When the first transition state in the aqueous cleavage of the Zn-O bond of Zn(OH)(H2O)2-OIn(OH)2(H2O) (a cluster model of an oxide of In, Ga, Zn or Sn, such as IGZO or ITO) by HCl (3 further explicit waters, etchant at 1 mol/L, its parts already together, a path on which the metal first binds the new group; at this point: Zn-Cl forms) is calculated with ωB97M-V/SMD//B3LYP-D4, the Zn-Cl Wiberg bond order (forming bond) is 0.07.